Simulation summary

Crystal & Symmetry & Theory & Result \\
\hline
tetragonal B2NP & P-4m2 & PET-OMAD-S (machine-learned potential) & elastic modulus C44 232.8 GPa; νH 0.172; empirical-model Hv 29.71 GPa; polycrystalline longitudinal sound velocity 12.38 km s⁻¹; polycrystalline transverse sound velocity 7.790 km s⁻¹; Debye temperature derived from elastic moduli 1250 K \\
cubic CrMgBa2O6 & Fm-3m & LDA & computed bandgap energy 0.50 eV \\
trigonal ZnHgCdS3 & P3m1 & M08-HX & computed minimum direct band gap 3.835 eV \\
BeCd3TeS3 & R3m & HSE06 & formation energy from the elements -0.72 eV/atom \\